- 4H-SiC, C interstitial neighboring substitutional Mg on the Si site, on the quasi-cubic site of Si, net spin 1 μB at charge -1 and 0 μB at charge -2: HISS (remark: such values missed their lab check) relaxation energy (charge -1, from the geometry of charge -2) 0.59 eV, Huang Rhys factor (charge -1, from the geometry of charge -2) 7.5, effective phonon energy (charge -1, along the -1/-2 configuration coordinate) 74 meV, relaxation energy (charge -2, from the geometry of charge -1) 0.59 eV, Huang Rhys factor (charge -2, from the geometry of charge -1) 7.4, effective phonon energy (charge -2, along the -1/-2 configuration coordinate) 75 meV
- alpha-Al2O3 (R-3c), Au on Al's site, net spin 1 μB at charge +1 and 2 μB at charge 0: HISS (remark: such values missed their lab check) relaxation energy (charge +1, from the geometry of charge 0) 1.46 eV, Huang Rhys factor (charge +1, from the geometry of charge 0) 23, effective phonon energy (charge +1, along the +1/0 configuration coordinate) 55 meV, relaxation energy (charge 0, from the geometry of charge +1) 1.62 eV, Huang Rhys factor (charge 0, from the geometry of charge +1) 27, effective phonon energy (charge 0, along the +1/0 configuration coordinate) 53 meV
- monoclinic Ga2O3, substitutional Mo on the Ga site, on the Ga site with 6 O neighbours at a mean 2.00 Å, net spin 1 μB at charge +2 and 2 μB at charge +1: r²SCAN (remark: such values missed their lab check) relaxation energy (charge +2, from the geometry of charge +1) 0.90 eV, Huang Rhys factor (charge +2, from the geometry of charge +1) 18, effective phonon energy (charge +2, along the +2/+1 configuration coordinate) 43 meV, relaxation energy (charge +1, from the geometry of charge +2) 0.92 eV, Huang Rhys factor (charge +1, from the geometry of charge +2) 18, effective phonon energy (charge +1, along the +2/+1 configuration coordinate) 43 meV
- o-HfO2 (Pca21, orthorhombic), substitutional C on the O site, on the O site with 3 Hf neighbours at a mean 2.10 Å, net spin 0 μB at charge 0 and 1 μB at charge -1, in a metastable form at charge -1: HSE06 (remark: a lower electronic state was found; such values missed their lab check) relaxation energy (charge 0, from the geometry of charge -1) 1.34 eV